Simulation summary

zinc-blende CdS in F-43m, Ca on Cd's site
functional: r²SCAN
QTAIM charge of the Ca atom with the defect in the 0 charge state: 1.51 e

ordered AlSb0.125As0.875 in F-43m, No. 216, Ca_Al center, ordered alloy, 16e site, 4 As neighbours at a mean 2.48 Å
functional: r²SCAN
QTAIM charge of the Ca atom with the defect in the -1 charge state: 1.42 e